{"formula": "freestanding Hf0.5Zr0.5O2 membrane with (111) faces and 5 cation layers, derived from the centrosymmetric Pbcn polymorph", "case": "indexed on a 4.9 × 5.7 × 5.2 Å cell, Hf and Zr in alternate planes, at -1.5% biaxial strain, bare", "xc": "r2SCAN+rVV10", "remark": "not checked against measurements; it may have no barrier to the lower form; only metastable", "mean bond length of O bound to 2 cations (at the polarization's positive face) [Å]": 2.01, "mean Bader charge of O bound to 2 cations (at the polarization's positive face) [e]": -1.27, "mean bond length of O bound to 3 cations (at the polarization's positive face) [Å]": 2.14, "mean Bader charge of O bound to 3 cations (at the polarization's positive face) [e]": -1.34, "mean bond length of O bound to 4 cations (at the polarization's positive face) [Å]": 2.21, "mean Bader charge of O bound to 4 cations (at the polarization's positive face) [e]": -1.36}